sapphire (alumina), Rh-for-Al substitution (Rh$_\text{Al}$), charge +2, spin 1, about C1 symmetry, nucleus: O with 3 Al at 1.91 to 2.08 Å and 1 Rh at 1.94 Å, 1.94 Å from the atom with the most spin
functional: HSE06
a$_{iso}$(¹⁷O): -2.35 MHz
anisotropic ¹⁷O hyperfine coupling constant b (A∥ = a + 2b): -4.21 MHz
¹⁷O NQCC: -4.52 MHz
quadrupolar asymmetry parameter η$_Q$: 0.62
spin density integrated over the atom's Voronoi cell: 0.073 electrons
s-projected spin magnetization within the atom's PAW sphere: 0.001 electrons

m-hafnium oxide, Mg-for-Hf substitution next to a Sn-for-Hf substitution (Mg$_\text{Hf}$–Sn$_\text{Hf}$), charge -1, spin 1/2, about C1 symmetry, nucleus: O with 1 Hf at 2.17 Å, 1 Mg at 2.17 Å and 1 Sn at 2.21 Å, with the most spin
functional: PBEsol on HSE06 geometries
remark: this charge is never the stable one
a$_{iso}$(¹⁷O): -20.2 MHz
anisotropic ¹⁷O hyperfine coupling constant b (A∥ = a + 2b): -85.6 MHz
¹⁷O NQCC: -8.68 MHz
spin density integrated over the atom's Voronoi cell: 0.592 electrons

baddeleyite (zirconia), Ge-for-Zr substitution next to a Hf-for-Zr substitution (Ge$_\text{Zr}$–Hf$_\text{Zr}$), charge -1, spin 1/2, about C1 symmetry, nucleus: O with 3 Zr at 2.10 to 2.21 Å, 2.46 Å from the atom with the most spin
functional: DD-PBE0 on HSE06 geometries
remark: this charge is never the stable one
a$_{iso}$(¹⁷O): -34.4 MHz
anisotropic ¹⁷O hyperfine coupling constant b (A∥ = a + 2b): -7.96 MHz
¹⁷O NQCC: -0.79 MHz
spin density integrated over the atom's Voronoi cell: 0.060 electrons